Computed values

formula & symmetry & method & result \\
\hline
ScNaO$_{2}$ & P6$_{3}$/mmc & r2SCAN & enthalpy of formation -3.10 eV/atom \\
Mo$_{4}$BaP$_{3}$ & P4/mmm & PBE & total magnetic moment per atom 0.00 μB per atom \\